Co$_{2}$Zr$_{3}$Ge$_{4}$ in C2/m was studied in mBEEF, where its density of states within about 0.4 eV of the Fermi level equals 0.585 states/eV per atom.
Within DFT-r2SCAN, the N$_{B}$ defect in CeCo4B4-type YRh$_{4}$B$_{4}$ (1 in 16) is found to have a density of states within about 0.4 eV of the Fermi level of 0.365 states/eV per atom.
Ta$_{4}$Cu$_{3}$ in P6/mmm was studied in DFT-r2SCAN, where its density of states within about 0.4 eV of the Fermi level equals 0.774 states/eV per atom, its shear modulus (Hill average) equals 94.22 GPa, its Young's modulus (Hill average) equals 244.3 GPa, its elastic constant C11 equals 333.3 GPa, its elastic constant C12 equals 149.6 GPa and its elastic constant C13 equals 109.3 GPa.
Sc$_{3}$SiC in Pm-3m was studied in N12, where its density of states within about 0.4 eV of the Fermi level equals 0.450 states/eV per atom.
NbMoSe$_{4}$ in Cm was studied in HSE06+D3(BJ), where its density of states within about 0.4 eV of the Fermi level equals 0.309 states/eV per atom.
The Nb$_{W}$ defect in K$_{2}$WCl$_{4}$Br$_{2}$ in I4/m (1 in 4) was studied in DFT-r2SCAN (remark: doubtful: the cells may be in different spin or electronic states, so their differences needn't come from the stated change), where its density of states within about 0.4 eV of the Fermi level equals 0.788 states/eV per atom.
The V$_{Pt}^{0}$ defect (site 2 of 3) in ZrSnPt$_{3}$Se$_{10}$ in P3m1 (45-atom cell) was studied in GFN1-xTB (tight binding) (remark: doubtful: it relaxed to a cell whose proportions differ from the given one's by over 8%), where its density of states within about 0.4 eV of the Fermi level equals 0.557 states/eV per atom.
Within DFT-PBEsol, Ti$_{7}$BiGa$_{4}$N$_{4}$ in P-3m1 (far pair) is found to have a density of states within about 0.4 eV of the Fermi level of 0.485 states/eV per atom and an interaction energy of the pair (negative for attraction) of 0.015 eV.
Within DFT-PBEsol, the In$_{Pt}$ defect in orthorhombic PtSi in Pnma (1 in 16) is found to have a density of states within about 0.4 eV of the Fermi level of 0.276 states/eV per atom.
Within DFT-PBEsol, the V$_{N}^{0}$ defect (next to 4 Nb and 2 Ta) in Ta$_{2}$NbCN$_{2}$ in Cm (36-atom cell) is found to have a density of states within about 0.4 eV of the Fermi level of 0.410 states/eV per atom.
Within rSCAN, Sc$_{4}$Si$_{3}$ in I-43d is found to have a density of states within about 0.4 eV of the Fermi level of 0.463 states/eV per atom.
Within DFT-HSE06, Sr$_{3}$Cu$_{2}$O$_{7}$ in I4/mmm is found to have a density of states within about 0.4 eV of the Fermi level of 0.145 states/eV per atom.
The As$_{Si}$ defect in Ti$_{2}$RhSi$_{2}$ in P4/mbm (1 in 12) was studied in AM05, where its density of states within about 0.4 eV of the Fermi level equals 0.571 states/eV per atom.
Ta2W2S5Se3 in P3m1 was studied in OFR2, where its density of states within about 0.4 eV of the Fermi level equals 0.344 states/eV per atom.
Within DFT-PBEsol, a neutral Pd vacancy in HfRhPdSn in F-43m (32-atom cell) is found to have a density of states within about 0.4 eV of the Fermi level of 0.606 states/eV per atom.
The Li$_{i}^{0}$ defect in ordered Ge$_{2.5}$Si$_{2.5}$C in P1 (48-atom cell) was studied in r2SCAN+SOC, where its density of states within about 0.4 eV of the Fermi level equals 0.103 states/eV per atom.
The Hf$_{Ti}$ defect in tetragonal Be$_{12}$Ti (1 in 4) was studied in SCAN, where its density of states within about 0.4 eV of the Fermi level equals 0.189 states/eV per atom.
Nb3Mo3Si2 in R32 was studied in r2SCAN+D3(BJ), where its density of states within about 0.4 eV of the Fermi level equals 0.408 states/eV per atom.
Co$_{9}$Se$_{8}$ in I4/mmm was studied in rev-vdW-DF2, where its density of states within about 0.4 eV of the Fermi level equals 0.539 states/eV per atom.
The Al$_{Cu}^{0}$ defect (11-fold site) in TiCu$_{3}$Al$_{2}$ in P6$_{3}$/mmc (48-atom cell) was studied in DFT-r2SCAN, where its density of states within about 0.4 eV of the Fermi level equals 0.432 states/eV per atom.
Within DFT-PBEsol, the Pd$_{Ge}^{0}$ defect in PdGeTe in P2$_{1}$3 (24-atom cell) is found to have a density of states within about 0.4 eV of the Fermi level of 0.377 states/eV per atom.
Ir substituting for Ge in MnCoGe in P63/mmc (1 in 12) was studied in DFT-HSE06, where its density of states within about 0.4 eV of the Fermi level equals 0.319 states/eV per atom, its spin polarisation near the Fermi level equals -1.76 %, its net spin moment of the cell equals 54.9 μB and its largest spin moment on one atom equals 3.781 μB.
MgZn2-type Na$_{2}$Ba was studied in DFT-HSE06, where its density of states within about 0.4 eV of the Fermi level equals 0.711 states/eV per atom.
Within r2SCAN+rVV10, the As$_{Al}$ defect (site 3 of 3) in FeAl$_{6}$ in Cmcm (1 in 24) is found to have a density of states within about 0.4 eV of the Fermi level of 0.355 states/eV per atom.